First-principles data

With DFT-PBEsol, we obtain for orthorhombic TaRhP [Pnma] a bulk modulus of 269 GPa.
With DFT-PBEsol, we obtain for Cu5Ge [R32] a computed energy band gap of 0.00 eV.
Calculations on MgGa2SiN4 [I-42m] with HISS yield a computed bandgap energy E_g from HISS of 5.13 eV and a computed smallest vertical gap relative to the band gap E_g, both from HISS of 0.15 eV.
Calculations on rutile germanium(IV) oxide with a calculation of effective masses (r2SCAN on HSE06's structure, without spin-orbit coupling) yield an electron density-of-states effective mass of 0.27 m0, a density of states effective mass of holes m_dh of 1.37 m0, an average hole effective mass of 1.39 m0, a minimum interband spacing to the next-higher band over near-edge electron states of 4.04 eV, an electron effective mass in the lightest direction of 0.24 m0 and a largest principal value of the conduction-band effective mass tensor of 0.30 m0.
Calculations on MnFe3O5 [Cmcm] with r2SCAN+U (remark: without scattering by spins) yield a κ_L along a at 300 K (BTE, r2SCAN+U) of 6.96 W m⁻¹ K⁻¹, a b-axis κ_L at 300 K from the phonon BTE with r2SCAN+U of 4.74 W m⁻¹ K⁻¹, a phonon thermal conductivity in the c direction at 300 K from the BTE with r2SCAN+U force constants of 3.74 W m⁻¹ K⁻¹, a r2SCAN+U Boltzmann-transport lattice thermal conductivity κ_l along the highest-κ direction at 300 K of 6.96 W m⁻¹ K⁻¹ and an average lattice thermal conductivity of the isotopically pure crystal at 300 K (BTE, r2SCAN+U) of 5.15 W m⁻¹ K⁻¹.
With r2SCAN+rVV10, we obtain for the (100) surface of tetragonal Ba4In2Te2S5 [P4/mbm] a surface energy σ of 0.59 J/m2.
Calculations on orthorhombic LaTb4S6 [Cmcm] with DFT-r2SCAN yield a mass density of 6.36 g/cm3, a decomposition energy (negative if stable) of 11 meV per atom and a density of states at the Fermi energy of 0.30 per eV per atom.
Calculations on orthorhombic Ti3Sn with DFT-r2SCAN yield a solar-weighted absorptance of a planar surface of 45 %, a visible light transmittance of a film 10 nm thick of 25 %, a plasmonic figure of merit −ε′/ε″ at 633 nm of 0.00, a R(633 nm) of 50 %, a ⟨ε_2^inter⟩ (λ = 800–2500 nm) of 39.3 and a mean absorption cross section per unit volume of a small sphere in water at wavelengths from 700 to 1350 nm of 5.2 μm² per μm³.
Calculations on orthorhombic Ba3Ga3Si [Imm2] with DFT-r2SCAN yield a bulk modulus of 30 GPa.
With DFT-r2SCAN, we obtain for the (210) surface of Cu4(SO4)Te [P213] a surface energy σ of 0.39 J/m2.
With r2SCAN+rVV10, we obtain for orthorhombic BaAgIn4 [Cmcm] an E_f of -0.38 eV/atom.
With Boltzmann equation in r2SCAN+U, we obtain for MnTi2O2(PO4)2 [P21/c] a relative contribution of phonon coherences to the lattice thermal conductivity at 300 K (BTE, r2SCAN+U) of 14.16 % and a r2SCAN+U BTE mode-averaged phonon linewidth normalized by frequency at 300 K of 2.08 %.
With DD-r2SCANH with spin-orbit coupling, we obtain for triclinic CaGe2O5 a computed energy band gap of 6.11 eV.
In the lab, SiC (P63mc) shows a hole mass of 1 m_e (6H, single overall value) and an electron mass of 0.61 m_e (6H). Calculations on 6H-SiC [P63mc] with a calculation of effective masses (r2SCAN on HSE06's structure, without spin-orbit coupling) yield an electron density-of-states effective mass of 1.87 m0, a density of states effective mass of holes m_dh of 2.40 m0, an average hole effective mass of 1.20 m0, a minimum interband spacing to the next-higher band over near-edge electron states of 0.00 eV, an electron effective mass in the lightest direction of 0.36 m0 and a largest principal value of the conduction-band effective mass tensor of 2.03 m0.
Calculations on Co2VAl [Fm-3m] (j: 0.2, double counting: fixed, bands: r2scan, kelvin: 600) with r2SCAN+DMFT at 600 K with J = 0.2 eV and a fixed double counting yield a change in resistivity ρ on lowering the assumed scattering rate from Γ to Γ/10 of 65 %.
Calculations on monoclinic KAlF4 (potassium aluminium tetrafluoride) [P21/m] with DFT-r2SCAN yield a magnetization M of 0.00 μB/atom.